First-principles data

Calculations on the recoil ejection of Cl from the surface of initially bare Si(100), with buckled dimers (p(2×2)), then modified (added Cl: 13.5 per nm²) (kick along the outward normal to the Cl atom, which has 1 Cl-Si bond to the surface and is outermost, 1.18 nm² cell at 0 K) with HSE06 on r²SCAN geometries (remark: the same calculation in r2SCAN missed its lab check on differences between elements' cohesive energies) yield an unrelaxed removal energy of neutral Cl (all atoms fixed) of 4.34 eV.